{"formula": "HfZr7Fe2Ni2As4", "sg": "Cm", "xc": "r2SCAN", "average distance from Zr to its 7 nearest neighbors [angstrom]": 2.796, "average distance from Hf to its 7 nearest neighbors [angstrom]": 2.804}